compound & space group & system & theory & remark & substitutional energy [eV] \\
\hline
Ti$_{5}$V$_{3}$C$_{2}$N$_{2}$ & Cm & Si at the C position (next to 3 Ti and 3 V), 1 of 4 replaced & optB88-vdW & doubtful: it includes the strain energy of another functional's geometry & 3.06 \\
Pd$_{2}$Sn & Pnma & Ti at the Sn position, 1 of 8 replaced & rev-vdW-DF2 & doubtful: it includes the strain energy of another functional's geometry & -0.81 \\